When a native phosphorus interstitial in indium(III) phosphide (charge state -1) is calculated with DFT (r2SCAN) (remark: such values missed their lab check, which had only other elements; one k-point can split like atoms by about 0.3 eV), the initial-state In 3d binding-energy shift from the perfect crystal (mean over 2 atoms 4.7 Å from the defect's centre) is -0.15 eV and the initial-state In 3d binding-energy shift from the perfect crystal (mean over 2 atoms 4.8 Å from the defect's centre) is -0.20 eV.
When W on In's site in bixbyite In2O3 (space group Ia-3) (charge +3, on the In site with 6 O at 2.13 to 2.23 Å) is calculated with DFT (r2SCAN) (remark: such values missed their lab check, which had only other elements), the initial-state In 3d binding-energy shift from the perfect crystal (mean over 4 atoms 3.4 Å from the defect's centre, the lower in value of 2 sorts there) is 1.15 eV, the initial-state In 3d binding-energy shift from the perfect crystal (mean over 2 atoms 3.4 Å from the defect's centre, the higher in value of 2 sorts there) is 1.25 eV and the initial-state In 3d binding-energy shift from the perfect crystal (one atom 3.9 Å from the defect's centre) is 1.03 eV.